compound; space group; system; method; remark; result
initially bare β-Si3N4(10-10), after adsorbing 13.6 Cl per nm²; -; removal of one surface atom as SiCl4(g), 1.32 nm² cell; RPBE//r2SCAN+rVV10; "not checked against measurements; a rebuilt layer, which a real surface needn't reach; an upper bound"; removal energy (at the easiest site found, with any ligands taken from the surface) 0.96 eV
(11-20)-plane 180° domain wall of wz-InN; -; the armchair inversion boundary, at +4% biaxial strain across the polar axis; LDA on r2SCAN+rVV10 geometries; "not checked against measurements; one structure has almost no gap"; "wall energy 199.2 mJ/m²; barrier for the whole wall to move one step 128.7 mJ/m²"
RuOI2 + O channel of gas-phase RuO2I2 dissociation; -; -; r2SCAN-D4//ωB97X-D3(BJ); "not checked against measurements; a ground state's spin is unsure"; bond dissociation energy at 0 K 4.54 eV
amorphous InGaZnO4; -; "O atom (bonded to 2 In and 1 Ga; 3.80 Å from the defect) at an O vacancy holding two H (charge +2; as one H on metal and a hydroxyl; the missing O was bonded to 3 In and 1 Zn; nearest metals In at 1.8 Å, Zn at 2.0 Å, In at 2.4 Å, In at 2.6 Å and Ga at 3.5 Å)"; LAK on r2SCAN geometries; "such values missed their lab check; a learned potential made the glass; includes a lasting rearrangement of the glass"; quadrupole coupling C_Q of ¹⁷O 4.49 MHz
layered hexagonal (held flat) Al0.67Sc0.33N with O on 6.25% of the anion sites and compensating vacancies on 2.08% of the cation sites; -; stress-free, one quasi-random Al31Sc16N45O3 cell; r2SCAN meta-GGA; not checked against measurements; "lattice constant a 3.432 Å; lattice constant c 4.288 Å"
perovskite LaLuO3; -; (001) film at +1% biaxial strain, space group P21/m, pseudocubic axes a ≤ b; DFT-LDA; the same calculation in PBEsol on the r2SCAN+rVV10 structure missed its lab check; "optical permittivity along a 4.73; optical permittivity along b 4.51; optical permittivity along c 4.71"
initially bare anatase TiO2(101), after adsorbing 2.6 HF per nm²; -; reaction HF(g) → HF(surface, split or whole), 1.16 nm² cell; rev-vdW-DF2//r2SCAN+rVV10; not checked against measurements; "mean reaction energy (from zero up to this coverage) -1.14 eV; mean reaction energy (from 1.7 per nm² up to this coverage) -1.17 eV"
neutral Ge atom interacting with a neutral Nb atom in vacuum; -; lowest electronic state found, head-on collision, by centre-of-mass energy; scalar-relativistic LDA; not checked against measurements; "distance of closest approach (at 1 eV) 1.769 Å; distance of closest approach (at 3 eV) 1.703 Å; distance of closest approach (at 10 eV) 1.556 Å; distance of closest approach (at 30 eV) 1.348 Å; distance of closest approach (at 100 eV) 1.086 Å; distance of closest approach (at 300 eV) 0.841 Å"
loss of GeH3 from GeH2(GeH3) to give GeH2 in the gas phase; -; -; B2GP-PLYP-D3(BJ)//ωB97X-D3(BJ); not checked against measurements; bond dissociation energy at 0 K 2.00 eV
V_O near the a-SiO2/a-InGaZnO4 interface, model 2; -; 2.9 Å into the amorphous SiO2 from interface 1, at a site bonded to 2 Si; HSE06 hybrid DFT; one site in one model; "net spin moment (charge state +2) 0.00 μB; shortest distance across the vacancy, Si-Si (charge state +2) 5.62 Å"
bare Mo(110) slab; -; "reaction [C2H3N3]* + Mo(CO)6 → [C2H3N3]Mo(CO)5* + CO at a full inhibitor layer of 1,2,4-triazole (bound by triazole → C2H3N3*; 2.6 per nm²), 1.54 nm² cell, gas at 10 Pa"; transition-state theory on r2SCAN+rVV10; "not checked against measurements; from a constrained structure, not a true saddle; with estimated vibrations"; "log10 of the prefactor of the reaction from the adsorbed state in s⁻¹ (250 °C) 10.4; log10 of the rate constant of the reaction from the adsorbed state in s⁻¹ (250 °C) 2.5"
perovskite phase of LaScO3; -; (110) film at -2% biaxial strain, space group Pnma, pseudocubic axes a ≤ b; DFT (PBEsol); "the same calculation in r2SCAN+rVV10 missed its lab check; r2SCAN+rVV10 missed a lab check of how strain shifts anatase's soft mode"; "soft-mode frequency along a 169 cm-1; soft-mode frequency along b 169 cm-1; soft-mode frequency along c 149 cm-1; soft-mode share of the ionic permittivity along a 0.28; soft-mode share of the ionic permittivity along b 0.28; soft-mode share of the ionic permittivity along c 0.59"
t-HfO2 (101) slab in vacuum (P42/nmc, 5 cation layers); -; indexed on a 3.6 × 3.6 × 5.2 Å cell, with 1 × (O replaced by 2 F) on each face per 45 Å² cell; r2SCAN+rVV10; "not checked against measurements; it may have no barrier to the lower form; only metastable"; "surface stress along the cell's 7.13 Å edge (positive if tensile) 2.50 N/m; surface stress perpendicular to the cell's 7.13 Å edge (positive if tensile) 4.05 N/m; magnitude of the shear surface stress along the cell's 7.13 Å edge 0.89 N/m"
amorphous In-Ga-Zn-O (In:Ga:Zn = 4:2:3); -; "O vacancy (charge +1; the missing O was bonded to 1 In, 1 Ga and 1 Zn; nearest metals Ga at 1.7 Å, Zn at 1.9 Å, In at 2.1 Å, In at 3.2 Å and Ga at 3.3 Å)"; LAK on r2SCAN geometries; "not checked against measurements; a learned potential made the glass; this form is never the stable one in HSE06"; "standard deviation of the whole ESR pattern from In, Ga and H hyperfine splittings 93.0 mT; standard deviation of the whole ESR pattern from In, Ga and H hyperfine splittings (without the nucleus that adds most) 7.5 mT; participation ratio of the spin (as a share of a cell of about 170 atoms) 0.039"
silicon (Si); -; interstitial H atom complexed with substitutional Sn, charge 0, spin 1/2, about C3v symmetry, nucleus: Si with 4 Si at 2.34 to 2.36 Å and 1 H at 2.69 Å, 3.84 Å from the atom with the most spin, mean of 3 alike; r2SCAN on HSE06 geometries; "this charge is never the stable one; sensitive to the k-mesh"; net spin on the atom (in its Voronoi cell) 0.035 electrons
the aqueous equilibrium [SiF2(OH)3]⁻ ⇌ [SiO2F2]²⁻ + H2O + H⁺; -; -; ωB97M-V/SMD//B3LYP-D4 with 12 explicit outer waters plus a DLPNO-CCSD(T) correction found without them; "the same calculation in ωB97M-V/SMD missed its lab check; the method's mean absolute error on like measurements is 1.9 log units"; pKa at 25 °C 11.5
Cu; Fm-3m; in compression along [110], other stresses relaxed; r2SCAN meta-GGA; -; Young's modulus (at small strain) 159 GPa
H at an O vacancy site in amorphous Ga Zn oxide with Ga and Zn in the atomic ratio 1:2; -; mean over sites; HSE06 (relaxed in HSE06); "a learned potential made the glass; not checked against measurements; leaves out levels buried in the valence band, so may be too shallow; some of its traps are shallow in r2SCAN, and may ionise in a larger cell"; filled Kohn-Sham defect level relative to the conduction band minimum (charge -1) -1.22 eV
hydrolytic cleavage of the scandium–oxygen bond of the Sc2O3 model compound ScF2(H2O)-OSc(OH)2(H2O) by H2O in an aqueous medium; -; 3 further explicit waters, in pure water, hydrolysis; PBE0-D3(BJ)/SMD//B3LYP-D4; "this method missed its lab check; includes the metal's uptake of water; the metal may hold too few waters; forms with a further bridge, which can be much lower, were left out"; "Gibbs energy of the reactant complex relative to the separated reactants (25 °C) -62.0 kJ/mol; Gibbs energy of the transition state relative to the separated reactants (Sc-O breaks, 25 °C) -15.8 kJ/mol; Gibbs energy of the product complex relative to the separated reactants (25 °C) -35.5 kJ/mol"
W at the coincidence boundary between Mo (110) and hexagonal wurtzite AlN (000-1) terminated by N; -; substituting on the most compressed Mo site, one solute atom per 0.84 nm², matched at 6:5 surface cells, rotated by 19.5°, AlN strained by 1.4% and -0.6%; r2SCAN meta-GGA; "not checked against measurements; an idealized interface, with no sites tried inside the AlN"; segregation energy from a substitutional site in bulk Mo (negative if bound) 0.34 eV
monatomic F adsorbate on a slab of Ru(0001) with H filling every fcc hollow; -; coverage 0.99 per nm²; vdW-DF2; at best metastable, as a reacted form is lower in r2SCAN+rVV10; shortest bond from adsorbate F to surface Ru 2.03 Å
reaction SeO2(OH)2(g) + e⁻ → SeO(OH)2(g) + O⁻(g); -; -; CCSD(T)//ωB97X-D3(BJ); not checked against measurements; thermochemical threshold energy at 0 K 1.19 eV
the aqueous cleavage of the Si-Si bond of SiH2(OH)-SiF3 (a cluster model of silicon) by OH⁻; -; 3 further explicit waters, etchant at 1 mol/L, associative path; ωB97M-V/SMD//B3LYP-D4; this method missed its lab check; "electronic energy of the reactant complex relative to the separated reactants -90.5 kJ/mol; electronic energy of the first transition state relative to the separated reactants (Si-O forms and 2 H transfers) -48.4 kJ/mol; electronic energy of the first intermediate relative to the separated reactants (adduct) -106.8 kJ/mol; electronic energy of the second transition state relative to the separated reactants (Si-Si breaks) -100.2 kJ/mol; electronic energy of the second intermediate relative to the separated reactants (with the bond broken and a new group on the center) -147.3 kJ/mol; electronic energy of the third transition state relative to the separated reactants (2 Si-O bonds form and H transfer) -86.3 kJ/mol"
PZT 50/50 (Pb2ZrTiO6); R3m; O-site S, on the 9b site with 1 Ti + 1 Zr neighbours at a mean 2.05 Å; r2SCAN meta-GGA; -; "distance from the S atom to its nearest neighbour, O (charge +6) 1.52 Å; displacement of the S atom from the lattice site (charge +6) 2.06 Å; distance from the S atom to its nearest neighbour, Ti (charge 0) 2.30 Å; displacement of the S atom from the lattice site (charge 0) 0.21 Å"